crystal, symmetry, case, method, result
palladium diselenide, -, "(11-20) slab, about 8 Å thick, with platinum in place of the outermost palladium", GGA-PBEsol, density of states within about 0.2 eV of the Fermi level 0.666 states/eV per atom
MgBe2Te3, "Cc, #9", -, HISS, electron effective mass 0.35 electron masses